Simulation summary

Al2Zn3LiCsTe7 in P222_1, orthorhombic; HSE06+D3; magnetic moment 0.00 μB per atom